r²SCANh predicts that olivine-type Mg2SiSe4 has a calculated band-gap energy of 3.20 eV.
HSE06 with spin-orbit coupling predicts that B1 LaSb has a calculated band-gap energy of 0.00 eV. When LaSb (Fm-3m) is measured, the band gap is 0 eV (NaCl type, a metal, no gap).